Computed values

SCAN predicts that 3C-SiC has an electron effective mass m* of 0.29 m_e. When it is measured, the electron mass is 0.32 m_e (3C, conductivity).

TPSS predicts that orthorhombic CsNbO3 in Amm2 has an electron effective mass m* of 1.06 m_e.

LDA predicts that cubic KLaTi2O6 in Fm-3m has an electron effective mass m* of 0.53 m_e.

GGA-PBE predicts that orthorhombic LiAgH2O2 in Pma2 has an electron effective mass m* of 1.49 m_e.

GGA-PBEsol predicts that Bi2ScFeO6 in R3 (remark: doubtful) has an electron effective mass m* of 3.48 m_e.

GGA-PBEsol predicts that rhombohedral Hf8O13 in R-3 (-1.6% (10-10) biaxial strain) (remark: doubtful) has an electron effective mass m* of 0.55 m_e.

r²SCAN predicts that tetragonal Pb2TiSnO6 in I4mm has an electron effective mass m* of 0.73 m_e.

RPBE predicts that tetragonal Mg2ZnCdO4 in P-4m2 (-1% [110] uniaxial strain) has an electron effective mass m* of 0.25 m_e.

GGA-PBEsol predicts that monoclinic Pb4HgS4Se in Cm has an electron effective mass m* of 0.21 m_e.

mBJ predicts that cristobalite-like BPO4 (-0.8% (001) biaxial strain) has an electron effective mass m* of 0.68 m_e.

GGA-PBEsol gives orthorhombic CdZnGeO4 in Pmc21 an electron effective mass m* of 0.17 m_e.

r²SCAN+D3(BJ) predicts that Li2TeO4 in Cmcm has an electron effective mass m* of 0.58 m_e.

PBEsol+U predicts that tetragonal Sn2HfTiO6 in P4/mmm (remark: doubtful) has an electron effective mass m* of 0.80 m_e.

GGA-PBE gives Ge7Si3 in R3m (at 2 GPa) (remark: doubtful) an electron effective mass m* of 0.20 m_e.

GGA-PBEsol predicts that monoclinic GeSi3O8 in C2 (+2% (001) biaxial strain, out-of-plane dimension fixed) has an electron effective mass m* of 0.62 m_e.

GGA-PBE gives a sheet of SnSe (+2% in-plane biaxial strain) (remark: doubtful) an electron effective mass m* of 0.17 m_e.